DFT results

HSE run on wurtzite ZnO [P63mc], Pt on Zn's site, charge -1, spin 1/2, about Cs symmetry, nucleus: Zn with 4 O at 1.98 to 1.99 Å, 2.85 Å from the atom with the most spin, mean of 2 alike (remark: the isotropic part lacks core polarization) finished: isotropic hyperfine coupling constant of ⁶⁷Zn = -6.22 MHz, b(⁶⁷Zn) (hyperfine convention A∥ = a + 2b) = 1.13 MHz